hafnium diboride (#191), Na dissolved, chemical potentials bounded by the elemental phases or spontaneous vacancy formation, competing compounds not considered; RPBE on r2SCAN geometries (remark: the same calculation in r2SCAN missed its lab check; may not be converged with the cell's size; this route is in doubt); equilibrium activation energy Q for diffusion via Hf vacancies in the Hf-rich limit, measured from its lowest-energy site 10.08 eV; equilibrium activation energy Q for diffusion via Hf vacancies in the B-rich limit, measured from its lowest-energy site 7.14 eV
hafnium(IV) carbide (#225), Pt dissolved, chemical potentials bounded by the elemental phases or spontaneous vacancy formation, competing compounds not considered; DFT (r2SCAN) (remark: this method missed its lab check; this route is in doubt); equilibrium activation energy Q for diffusion via Hf vacancies in the Hf-rich limit, measured from its lowest-energy site 14.15 eV; equilibrium activation energy Q for diffusion via Hf vacancies in the C-rich limit, measured from its lowest-energy site 10.77 eV